Compound  Space group  Functional  Result
Ca₃CuGa₃  C2/m, monoclinic  DFT-r2SCAN  spectral width of the indefinite-permittivity range 0.00 eV; mean interband ε″ (800–2500 nm) 30
CeAu₄Si₂  Cmmm, orthorhombic  DFT-r2SCAN  μ_0M_s 0.092 T; spin polarisation at the Fermi level 9 %